Computed values

MgHfCuAu [F-43m] by r²SCAN => 5d-projected local density of states at the Fermi level per eV per hafnium atom 1.03, 3d-projected local density of states at the Fermi level per eV per copper atom 0.14, 5d-projected local density of states at the Fermi level per eV per gold atom 0.089
AgPdRh₂Ba₆ [R3] by r²SCAN => 5d-projected local density of states at the Fermi level per eV per barium atom 0.69, 4d-projected local density of states at the Fermi level per eV per rhodium atom 0.21, 4d-projected local density of states at the Fermi level per eV per palladium atom 0.060, 4d-projected local density of states at the Fermi level per eV per silver atom 0.016
Ti₃BBi [Cmcm] by r²SCAN => 3d-projected local density of states at the Fermi level per eV per titanium atom 1.00, 2p-projected local density of states at the Fermi level per eV per boron atom 0.087, 6s-projected local density of states at the Fermi level per eV per bismuth atom 0.007, 6p-projected local density of states at the Fermi level per eV per bismuth atom 0.15
i-MAX Al₃Mo₄Sc₂C₃ by r²SCAN => 3d-projected local density of states at the Fermi level per eV per scandium atom 0.58, 4d-projected local density of states at the Fermi level per eV per molybdenum atom 1.11, 3p-projected local density of states at the Fermi level per eV per aluminum atom 0.23, 2p-projected local density of states at the Fermi level per eV per carbon atom 0.12
Cu₃SrP₂ [C2/m] by r²SCAN => 4d-projected local density of states at the Fermi level per eV per strontium atom 0.13, 3d-projected local density of states at the Fermi level per eV per copper atom 0.10, 3p-projected local density of states at the Fermi level per eV per phosphorus atom 0.29
Hf₄N₃ [R3m] by r²SCAN => 5d-projected local density of states at the Fermi level per eV per hafnium atom 0.52, 2p-projected local density of states at the Fermi level per eV per nitrogen atom 0.10
Ni₄Zr [C2/m] by r²SCAN => 4d-projected local density of states at the Fermi level per eV per zirconium atom 0.56, 3d-projected local density of states at the Fermi level per eV per nickel atom 0.85
Ga₄Cu₄La₃ [Immm] by r²SCAN => 5d-projected local density of states at the Fermi level per eV per lanthanum atom 1.22, 4f-projected local density of states at the Fermi level per eV per lanthanum atom 0.10, 3d-projected local density of states at the Fermi level per eV per copper atom 0.16, 4s-projected local density of states at the Fermi level per eV per gallium atom 0.024, 4p-projected local density of states at the Fermi level per eV per gallium atom 0.84
Sc3ZrO [Cm] by r²SCAN => 3d-projected local density of states at the Fermi level per eV per scandium atom 0.55, 4d-projected local density of states at the Fermi level per eV per zirconium atom 0.88, 2p-projected local density of states at the Fermi level per eV per oxygen atom 0.031
Mg2Ag6Ga [P42/mnm] by r²SCAN => 4d-projected local density of states at the Fermi level per eV per silver atom 0.034, 4s-projected local density of states at the Fermi level per eV per gallium atom 0.060, 4p-projected local density of states at the Fermi level per eV per gallium atom 0.50
ScLa₄S₇ [Cm] by r²SCAN+rVV10 => 5d-projected local density of states at the Fermi level per eV per lanthanum atom 0.25, 4f-projected local density of states at the Fermi level per eV per lanthanum atom 0.042, 3d-projected local density of states at the Fermi level per eV per scandium atom 0.36, 3p-projected local density of states at the Fermi level per eV per sulfur atom 0.016
PtLa₅Sb₂ [Pbam] by r²SCAN+rVV10 => 5d-projected local density of states at the Fermi level per eV per lanthanum atom 0.86, 4f-projected local density of states at the Fermi level per eV per lanthanum atom 0.086, 5d-projected local density of states at the Fermi level per eV per platinum atom 0.11, 5s-projected local density of states at the Fermi level per eV per antimony atom 0.007, 5p-projected local density of states at the Fermi level per eV per antimony atom 0.096